Relaxed structures from a DFT study of In on Cd's site next to a vacancy of Te in CdTe (F-43m)

They can include metastable forms, forms that only their symmetry keeps from distorting, and reference structures, such as a clean host or a free molecule. Many lattices were held, and may come from another functional. Learned potentials proposed many of the starting structures, and made any amorphous part.

A supercell with the defect (107 Cd, 1 In and 107 Te atoms, charge +1), relaxed in r2SCAN:
215
Lattice="0 0 19.6721 0 19.6724 0 -19.6724 0 0" pbc="T T T"
Cd -0.015 6.504 0.015
Cd -6.612 13.101 0.014
Cd -16.433 16.355 0.003
Cd -13.133 19.655 0.002
In -0.536 12.583 0.532
Te -18.125 14.664 1.54
Te -18.026 1.633 1.637
Te -11.485 1.63 1.632
Te -4.919 1.634 1.64
Te -14.74 4.902 1.627
Te -8.21 4.905 1.646
Te -1.637 4.874 1.638
Te -17.986 8.177 1.574
Te -11.481 8.196 1.64
Te -14.756 11.478 1.636
Te -8.24 11.478 1.637
Te -11.482 14.761 1.636
Te -4.938 14.802 1.573
Te -14.778 18.01 1.629
Te -8.214 18.047 1.627
Te -1.637 18.032 1.637
Te -4.935 8.18 1.673
Cd -16.388 13.197 3.197
Cd -19.592 16.401 3.198
Cd -9.847 0.009 3.282
Cd -19.651 3.253 3.293
Cd -13.107 3.269 3.282
Cd -6.56 3.269 3.278
Cd -16.358 6.53 3.268
Cd -3.262 6.498 3.261
Cd -9.847 6.556 3.278
Cd -13.12 9.841 3.274
Cd -6.619 9.854 3.261
Cd -9.863 13.137 3.292
Cd -13.121 16.406 3.275
Cd -6.586 16.429 3.268
Cd -16.382 19.668 3.275
Cd -3.275 19.669 3.274
Cd -19.292 9.493 3.622
Cd -3.617 13.494 3.615
Te -14.754 1.638 4.918
Te -8.196 1.638 4.92
Te -1.64 1.634 4.919
Te -18.03 4.926 4.913
Te -11.477 4.918 4.92
Te -4.919 4.917 4.919
Te -14.759 8.2 4.915
Te -8.198 8.196 4.919
Te -1.673 8.177 4.938
Te -4.935 11.441 4.935
Te -17.985 11.54 4.937
Te -11.481 11.474 4.919
Te -14.757 14.756 4.911
Te -8.188 14.756 4.913
Te -1.574 14.8 4.936
Te -18.031 18.03 4.911
Te -11.476 18.033 4.918
Te -4.915 18.028 4.915
Cd -19.666 -0.001 6.553
Cd -13.116 -0.001 6.561
Cd -16.389 3.279 6.557
Cd -9.837 3.278 6.559
Cd -3.279 3.269 6.559
Cd -19.67 6.524 6.591
Cd -13.118 6.556 6.558
Cd -6.56 6.556 6.559
Cd -16.358 9.847 6.584
Cd -9.847 9.836 6.558
Cd -3.262 9.854 6.617
Cd -13.117 13.122 6.553
Cd -6.59 13.117 6.588
Cd -0.015 13.1 6.61
Cd -16.387 16.4 6.55
Cd -9.836 16.398 6.557
Cd -3.268 16.428 6.583
Cd -6.559 19.67 6.558
Te -18.03 1.639 8.193
Te -11.475 1.64 8.196
Te -4.92 1.638 8.197
Te -14.754 4.918 8.196
Te -8.195 4.92 8.195
Te -1.647 4.903 8.211
Te -18.03 8.201 8.188
Te -11.477 8.195 8.196
Te -4.919 8.196 8.198
Te -14.74 11.488 8.213
Te -8.211 11.469 8.21
Te -1.637 11.477 8.24
Te -18.029 14.758 8.195
Te -11.475 14.756 8.192
Te -4.913 14.756 8.187
Te -14.755 18.032 8.198
Te -8.196 18.033 8.196
Te -1.627 18.046 8.212
Cd -16.392 0.001 9.837
Cd -9.838 0.002 9.837
Cd -3.282 0.008 9.846
Cd -19.663 3.266 9.848
Cd -13.114 3.278 9.836
Cd -6.56 3.278 9.836
Cd -16.389 6.557 9.836
Cd -9.837 6.556 9.836
Cd -3.279 6.556 9.846
Cd -13.107 9.832 9.845
Cd -6.56 9.836 9.845
Cd -16.393 13.124 9.846
Cd -9.849 13.124 9.848
Cd -19.664 16.395 9.846
Cd -13.114 16.395 9.837
Cd -6.558 16.398 9.835
Cd -19.651 9.822 9.861
Cd -3.293 13.137 9.861
Te -14.753 1.64 11.475
Te -8.197 1.64 11.475
Te -1.632 1.63 11.485
Te -18.03 4.922 11.476
Te -11.475 4.918 11.475
Te -4.92 4.918 11.477
Te -14.754 8.196 11.476
Te -8.197 8.195 11.477
Te -1.64 8.195 11.481
Te -18.026 11.478 11.482
Te -11.485 11.482 11.485
Te -4.92 11.474 11.48
Te -14.753 14.758 11.479
Te -8.193 14.756 11.475
Te -1.637 14.761 11.481
Te -18.029 18.034 11.48
Te -11.475 18.034 11.475
Te -4.918 18.033 11.476
Cd -13.116 -0.001 13.115
Cd -6.561 0 13.115
Cd -16.392 3.277 13.113
Cd -9.838 3.278 13.113
Cd -3.282 3.269 13.106
Cd -19.666 6.562 13.116
Cd -13.115 6.554 13.115
Cd -6.559 6.557 13.117
Cd -16.382 9.839 13.119
Cd -9.847 9.833 13.106
Cd -3.275 9.841 13.118
Cd -19.67 13.118 13.116
Cd -13.133 13.113 13.132
Cd -6.554 13.122 13.116
Cd -16.396 16.392 13.121
Cd -9.838 16.395 13.113
Cd -3.276 16.406 13.119
Cd -0.001 19.655 13.132
Te -1.627 4.902 14.741
Te -8.213 11.488 14.74
Te -18.029 1.635 14.753
Te -11.475 1.64 14.753
Te -4.918 1.639 14.754
Te -14.755 4.917 14.755
Te -8.196 4.919 14.754
Te -18.031 8.204 14.757
Te -11.476 8.197 14.754
Te -4.915 8.2 14.759
Te -14.778 11.485 14.777
Te -1.637 11.478 14.755
Te -18.035 14.752 14.757
Te -11.48 14.758 14.752
Te -4.911 14.756 14.757
Te -14.755 18.033 14.754
Te -8.198 18.032 14.755
Te -1.629 18.01 14.777
Cd -9.838 0.002 16.391
Cd -19.664 3.268 16.392
Cd -13.114 3.278 16.392
Cd -6.558 3.28 16.389
Cd -3.268 6.531 16.359
Cd -16.387 6.564 16.387
Cd -9.836 6.558 16.389
Cd -13.121 9.839 16.381
Cd -6.585 9.847 16.357
Cd -19.592 9.917 16.386
Cd -16.433 13.112 16.432
Cd -9.847 13.124 16.392
Cd -3.197 13.197 16.387
Cd -13.123 16.392 16.394
Cd -6.551 16.401 16.386
Cd -0.002 16.357 16.43
Cd -16.395 19.665 16.395
Cd -3.276 19.667 16.381
Te -14.753 1.635 18.029
Te -8.193 1.64 18.03
Te -1.637 1.633 18.026
Te -18.028 4.919 18.028
Te -11.475 4.922 18.031
Te -4.913 4.927 18.031
Te -14.757 8.204 18.031
Te -8.188 8.202 18.031
Te -1.574 8.179 17.987
Te -11.482 11.478 18.026
Te -4.938 11.542 17.985
Te -14.757 14.752 18.035
Te -8.196 14.759 18.028
Te -18.035 18.03 18.035
Te -11.48 18.035 18.028
Te -4.911 18.03 18.031
Te -18.126 11.575 18.123
Te -1.538 14.664 18.123
Cd -3.617 9.5 19.294
Cd -3.293 3.254 19.65
Cd -9.862 9.823 19.65
Cd -16.388 9.918 19.59
Cd -3.197 16.4 19.59
Cd -6.554 -0.001 19.665
Cd -16.393 3.268 19.663
Cd -9.849 3.267 19.663
Cd -6.59 6.526 19.67
Cd -13.117 6.562 19.665
Cd -13.118 13.118 19.668
Cd -9.848 16.396 19.663
Cd -19.67 19.67 19.669
